Computed values

formula, system, functional, remark, common logarithm of k_des in s⁻¹ for the volatile product at 250 °C
amorphous SiO2 with 4.1 OH per nm², "reaction O-H* + SiMe2(tBu)(NMe2) → O-SiMe2(tBu)* + HNMe2 (SiMe2(tBu)(NMe2) = (tert-butyl)(dimethylamino)dimethylsilane), 1.45 nm² cell, gas at 10 Pa", transition-state theory on optB88-vdW//r2SCAN+rVV10, not checked against measurements; one patch of a glass that a learned potential made; the slab has a lower form, 12.2